Simulation summary

| formula | case | theory | remark | core-level O 1s binding-energy shift (relative to its element's mean in the defect-free film) [eV] |
|---|---|---|---|---|
| In-Zn-O in the amorphous phase (In:Zn at. ratio 2:1) | O atom (neighbours In at 2.12 Å (which has 5 O), In at 2.13 Å (5 O), In at 2.18 Å (5 O)), defect-free, quenched sample 5 | HSE06 ΔSCF on r2SCAN geometries | not checked against measurements; a learned potential made the glass | 0.21 |